DFT (PBEsol) run on Be3Pd2Fe (P4/mmm) finished: E_form = -0.45 eV atom⁻¹
r2SCAN+rVV10 run on ZnK2Te2 (Ibam) finished: E_form = -1.03 eV atom⁻¹
r2SCAN meta-GGA run on Ti5NiP2S4 (Pmma) finished: E_form = -1.39 eV atom⁻¹
r2SCAN meta-GGA run on KCN (P4/mmm) finished: E_form = -0.35 eV atom⁻¹; vs experiment: KCN (Fm-3m): formation enthalpy = -113 kJ/mol (298 K)
r2SCAN+U run on VCu2O3 (P-1) finished: E_form = -1.48 eV atom⁻¹
r2SCAN meta-GGA run on PtHf4Si5 (P21/m) finished: E_form = -0.79 eV atom⁻¹
r2SCAN+U run on TaMnBaO5 (P-1) finished: E_form = -2.93 eV atom⁻¹
r2SCAN meta-GGA run on Ca5GeP2 (P212121) finished: E_form = -1.07 eV atom⁻¹
r2SCAN+rVV10 run on Ti3CO3 (C2/m) finished: E_form = -2.59 eV atom⁻¹
r2SCAN meta-GGA run on Ti5HfC6 (C2/m) finished: E_form = -0.97 eV atom⁻¹
rev-vdW-DF2 run on MoTa3S8 (Cm) finished: E_form = -1.08 eV atom⁻¹
r2SCAN meta-GGA run on Mo3GaN5 (P1) finished: E_form = -0.50 eV atom⁻¹
r2SCAN meta-GGA run on CoCr2Sc (R-3m), no spin finished: E_form = 0.29 eV atom⁻¹
r2SCAN+rVV10 run on Co2LaAs3 (I4/mmm) finished: E_form = -0.59 eV atom⁻¹
r2SCAN meta-GGA run on Tl2O3 (R-3) finished: E_form = -0.74 eV atom⁻¹; vs experiment: Tl2O3 (Ia-3): formation enthalpy = -97.5 kcal/mol (298 K)
r2SCAN meta-GGA run on Sn2CrHf (P4/nmm) finished: E_form = -0.17 eV atom⁻¹
HSE06 hybrid DFT run on OsSb2O6 (C2/c) finished: E_form = -1.15 eV atom⁻¹
r2SCAN+rVV10 run on AlBSF4 (P21/c) finished: E_form = -2.87 eV atom⁻¹
r2SCAN meta-GGA run on BiSi2O4 (C2) finished: E_form = -2.55 eV atom⁻¹
r2SCAN meta-GGA run on Cu2C (P-3m1) finished: E_form = 0.02 eV atom⁻¹
r2SCAN+rVV10 run on NbCo2As3 (C2/m) finished: E_form = -0.29 eV atom⁻¹
r2SCAN+rVV10 run on K4HgP2 (R-3m) finished: E_form = -0.48 eV atom⁻¹
r2SCAN meta-GGA run on AuPtAgO2 (C2/m) finished: E_form = -0.37 eV atom⁻¹
r2SCAN meta-GGA run on TaMnBaN3 (C2/c) finished: E_form = -1.11 eV atom⁻¹